We ran PBEsol on Si5Ge3C2 in Cm (at 9 GPa) and found that its density of states within about 0.2 eV of the Fermi level is 0.100 states/eV per atom.

When Ta5Mn in Cmmm, orthorhombic (-4.5% biaxial (001) strain at constant perpendicular cell length) is calculated with r²SCAN, the density of states within about 0.2 eV of the Fermi level is 0.863 states/eV per atom, the energy relative to the unstrained cell is 112.3 meV/atom and the mean in-plane stress, positive in tension is -26.21 GPa.

When Hf2IrGe2 in P4/mbm, tetragonal is calculated with rSCAN, the density of states within about 0.2 eV of the Fermi level is 0.419 states/eV per atom.

We ran LDA on Co2RuNi2Al5 in P4mm, tetragonal (-3% uniaxial strain parallel to [001]) and found that its density of states within about 0.2 eV of the Fermi level is 0.451 states/eV per atom, its spin polarisation near the Fermi level is -0.84 % and its largest spin moment on one atom is 0.181 μB.

When dinickel phosphide in I4/mcm, tetragonal (keeping the Ni2B lattice) is calculated with PBEsol, the density of states within about 0.2 eV of the Fermi level is 0.287 states/eV per atom.

We ran MS-B86bl on Pb2FeBiO6 in Fm-3m (on the lattice of Ba2FeBiO6) and found that its density of states within about 0.2 eV of the Fermi level is 0.090 states/eV per atom, its spin polarisation near the Fermi level is -11.98 % and its largest spin moment on one atom is 2.644 μB.

When RuIr4Si5 in Cmmm is calculated with r²SCAN, the density of states within about 0.2 eV of the Fermi level is 0.300 states/eV per atom.

We ran r²SCAN on BaIr2BAs in I4mm, tetragonal and found that its density of states within about 0.2 eV of the Fermi level is 0.274 states/eV per atom.